Simulation summary

## amorphous In-Ga oxide (In:Ga = 1:1), Ga atom (bonded to 6 O; 3.34 Å from the defect) at interstitial H (charge +1; as a hydroxyl; nearest metals Ga at 2.5 Å, In at 2.6 Å, In at 2.9 Å, Ga at 3.1 Å and Ga at 3.2 Å)
r²SCAN results
remark: such values missed their lab check; a learned potential made the glass
⁷¹Ga C_Q: -25.5 MHz
asymmetry parameter η of the electric field gradient tensor: 0.48

## amorphous In-Zn mixed oxide with a molar In-to-Zn ratio of 1:5, O atom (neighbours Zn at 1.92 Å (which has 4 O), Zn at 1.94 Å (4 O), Zn at 1.96 Å (4 O), Zn at 2.02 Å (4 O)), defect-free, quenched sample 2, 1 eV broadening, energy scale calibrated to ZnO's measured peak
r²SCAN with half a core hole results
remark: not checked against measurements; a learned potential made the glass
O K-edge absorption intensity at the top of peak 1 of 2 (as a cross section): 0.99 Mb
O K-edge XAS peak cross-section (peak 2 of 2): 1.06 Mb